zinc blende Zn₀.₆₇Mg₀.₃₃O doped with La on 4.17% of cation sites, charge-compensated by cation vacancies on 2.08% of cation sites, stress-free, one quasi-random Zn29Mg16La2O48 cell
functional: LDA
remark: not checked against measurements
energy relative to the wurtzite phase: 35.1 meV per formula unit

lithium and tantalum co-doped GaN, hexagonal BN-like polymorph with planarity enforced, 8.33% and 8.33% of cation sites respectively, stress-free, one quasi-random Ga40Li4Ta4N48 cell
functional: r2SCAN+rVV10
remark: not checked against measurements
energy relative to the wurtzite phase: 263.0 meV per formula unit

layered hexagonal (held flat) Al0.67Sc0.33N with Mg on 4.17% of the cation sites and Hf on 4.17% of the cation sites, stress-free, one quasi-random Al28Sc16Hf2Mg2N48 cell
functional: r2SCAN+rVV10
remark: not checked against measurements
energy relative to the wurtzite phase: 45.8 meV per formula unit

calcium and niobium co-doped GaN, hexagonal BN-like polymorph with planarity enforced, 8.33% and 4.17% of cation sites respectively, stress-free, one quasi-random Ga42Ca4Nb2N48 cell
functional: PBEsol
remark: not checked against measurements
energy relative to the wurtzite phase: 350.2 meV per formula unit

zinc blende Al0.75Sc0.25N with Be on 2.08% of the cation sites and O on 2.08% of the anion sites, stress-free, one quasi-random Al35Sc12BeN47O cell
functional: LDA
remark: not checked against measurements
energy relative to the wurtzite phase: 96.7 meV per formula unit

h-BN-like bulk GaN (layers kept flat) with 18.8% of the cations replaced by Mg and 6.25% of the N atoms removed for charge compensation, stress-free, one quasi-random Ga39Mg9N45 cell
functional: r2SCAN+rVV10
remark: not checked against measurements; a structure wasn't relaxed in its final electronic state; a structure has almost no gap, so the k-mesh may be too coarse
energy relative to the wurtzite phase: 318.1 meV per formula unit

cubic rocksalt (B1) ZnS with 8.33% magnesium substitution on the cation sublattice, stress-free, one quasi-random Zn44Mg4S48 cell
functional: HSE06 on r2SCAN+rVV10 geometries
remark: the same calculation in r2SCAN+rVV10 missed its lab check
energy relative to the wurtzite phase: 572.0 meV per formula unit

rock salt ZnO with Li on 16.7% of the cation sites and Ga on 16.7% of the cation sites, stress-free, one quasi-random Zn32Li8Ga8O48 cell
functional: r2SCAN+rVV10
remark: this method missed its lab check
energy relative to the wurtzite phase: 42.6 meV per formula unit

zincblende ZnS with 25% Cd cation substitution, stress-free, one quasi-random Zn36Cd12S48 cell
functional: r²SCAN
remark: not checked against measurements
energy relative to the wurtzite phase: -1.6 meV per formula unit

zincblende GaN with 16.7% Cr cation substitution, stress-free, one quasi-random Ga40Cr8N48 cell
functional: LDA
remark: not checked against measurements; a structure has almost no gap, so the k-mesh may be too coarse
energy relative to the wurtzite phase: -23.3 meV per formula unit

Li+Si co-substituted rocksalt GaN (cation-site fractions: 12.5% Li, 25% Si), stress-free, one quasi-random Ga30Si12Li6N48 cell
functional: r2SCAN+rVV10
remark: this method missed its lab check
energy relative to the wurtzite phase: 681.0 meV per formula unit

cubic rocksalt (B1) ZnO with 4.17% cobalt substitution on the cation sublattice, stress-free, one quasi-random Zn46Co2O48 cell
functional: PBEsol
remark: the same calculation in r2SCAN+rVV10 missed its lab check; a structure has almost no gap, so the k-mesh may be too coarse
energy relative to the wurtzite phase: 223.2 meV per formula unit

Li-Hf codoped zincblende AlN with 4.17% and 8.33% of the cations replaced, respectively, stress-free, one quasi-random Al42Hf4Li2N48 cell
functional: r2SCAN+rVV10
remark: not checked against measurements
energy relative to the wurtzite phase: 89.0 meV per formula unit

Mg+Sn co-substituted rocksalt AlN (cation-site fractions: 8.33% Mg, 8.33% Sn), stress-free, one quasi-random Al40Mg4Sn4N48 cell
functional: HSE06 on r2SCAN+rVV10 geometries
remark: the same calculation in r2SCAN+rVV10 missed its lab check
energy relative to the wurtzite phase: 302.8 meV per formula unit

Mg+Ge co-substituted rocksalt GaN (cation-site fractions: 12.5% Mg, 12.5% Ge), stress-free, one quasi-random Ga36Mg6Ge6N48 cell
functional: LDA
remark: the same calculation in r2SCAN+rVV10 missed its lab check
energy relative to the wurtzite phase: 672.2 meV per formula unit

zinc and hafnium co-doped Al₀.₇₅Sc₀.₂₅N, hexagonal BN-like polymorph with planarity enforced, 8.33% and 8.33% of cation sites respectively, stress-free, one quasi-random Al28Sc12Hf4Zn4N48 cell
functional: r2SCAN+rVV10
remark: not checked against measurements
energy relative to the wurtzite phase: 76.1 meV per formula unit